Simulation summary

formula	space group	system	functional	heat of solution of Te on N's site [eV]	heat of solution of Te on N's site at saturation [eV]	change of volume by one atom of Te on N's site [Å³]
Ti7TaN8	Fm-3m	dilute Te solute	DFT (r2SCAN)	7.25	7.71	21.7